{"compound": "CsCl-type LaAg", "experiment": "band gap 0 eV (a metal, no gap)", "method": "DFT (r2SCAN)", "calculated E_gap [eV]": 0.00}